TiAg2Ga [P63/mmc] was studied in hybrid DFT (HSE06), where its atomic volume equals 17.3 Å3/atom.
rhombohedral KRhSSe [R3m] was studied in DFT (PBEsol), where its Θ<sub>D</sub> (elastic) equals 301.2 K.